First-principles data

bare hexagonal La2O3(0001), band of the C-H stretch of CH3 bonded to N (the 3rd highest in wavenumber of 3 such; one mode per cell) at the reacting site after the step SiMe3(NMe2) → SiMe3* + NMe2*, 1.2 nm² cell
functional: rev-vdW-DF2
remark: the product may have lower forms
average interatomic distance in the bonds that stretch: 1.133 Å

clean (0001) surface of ruthenium, band of the symmetric Ru-Si stretch of Si bonded to two C and three Ru (mixed with the motion of the slab's own bonds; one mode per cell) at the reacting site after the step SiMe3* → SiMe2* + Me* (earlier: SiMe3(NMe2) dissociates at its bond to NMe2), 1.0 nm² cell
functional: DFT-PBEsol
remark: the product may have lower forms
average interatomic distance in the bonds that stretch: 2.394 Å

α-cristobalite SiO<sub>2</sub>(101) with a single-silanol density of 4.9 nm⁻², band of the Si-O stretch of OH bonded to Si (mixed with the bend of OH bonded to Si; motion of the slab's own bonds; the lower in wavenumber of 2 such; one mode per cell) at the reacting site after the step Zr-O-H* + HfCl4 → Zr-O-HfCl3* + HCl (earlier: ZrCl4 binds at O-H and loses Cl as HCl, then H2O replaces the grafted group's Cl with OH, releasing HCl (three times)), 1.6 nm² cell
functional: DFT-PBEsol
remark: the product may have lower forms
average interatomic distance in the bonds that stretch: 1.633 Å

a-InGaZnO<sub>4</sub> with 6.9 surface OH sites per nm², band of the antisymmetric Si-Cl stretch of Cl bonded to Si (2 modes per cell) at the reacting site after the step O-Si(SiCl3)Cl2* + H2O → O-Si(SiCl3)Cl(OH)* + HCl (earlier: Si2Cl6 binds at O-H and loses Cl as HCl; SiCl3 = trichlorosilyl), 1.2 nm² cell
functional: rev-vdW-DF2
remark: one small patch, and a learned potential made the glass; the product may have lower forms
average interatomic distance in the bonds that stretch: 2.063 Å